First-principles data

CaMg2Zn [P4/nmm, #129]
functional: DFT-r2SCAN
partial DOS of Ca 3d states at E_F per eV and Ca atom: 0.57
partial DOS of Zn 3d states at E_F per eV and Zn atom: 0.004